According to PBEsol, I on the Te site (I_Te) in ordered ScTe0.5Se0.5 (R3m) (with 14.3% iodine) has a density of states within about 0.4 eV of the Fermi level of 0.548 states/eV per atom.